Calculated properties

* AuSn2Bi (P4/mmm): r2SCAN energy of formation 0.12 eV/atom
* Au2N2C2SO (Pm): rev-vdW-DF2 energy of formation 0.10 eV/atom
* Sn2Ge3SSe4 (R3m): HSE06 energy of formation -0.25 eV/atom
* CuZnAlSe3 (Cm): MACE-MPA-0 (machine-learned potential) energy of formation -0.62 eV/atom
* Ga7P6Sb (R3m): PBEsol energy of formation -0.32 eV/atom
* Ge2Si3C7 (Amm2): r2SCAN+rVV10 energy of formation 0.96 eV/atom
* BaSrCaFeO6 (F-43m): HSE06 (remark: doubtful: it includes the strain energy of another functional's geometry) energy of formation -2.04 eV/atom
* Sc3InB2N6 (Amm2): r2SCAN energy of formation -0.74 eV/atom
* CeCu3B2 (P6/mmm): SOGGA energy of formation 0.06 eV/atom
* Mo2CoB2 (Immm): RPA@r2SCAN energy of formation -0.45 eV/atom
* In3Ga5P5As3 (Pmm2): HSE06 (remark: doubtful: it includes the strain energy of another functional's geometry) energy of formation -0.41 eV/atom
* VMnGaC (P-6m2): r2SCAN (remark: doubtful) energy of formation -0.39 eV/atom
* AgLa2O3H (Immm): r2SCAN energy of formation -2.22 eV/atom
* LaAuTe2 (Pc): PBEsol energy of formation -0.82 eV/atom
* PdAu2Sn4 (R-3m): SevenNet-l3i5 (machine-learned potential) energy of formation -0.25 eV/atom
* MgIr2Se6 (Cmmm): r2SCAN energy of formation -0.27 eV/atom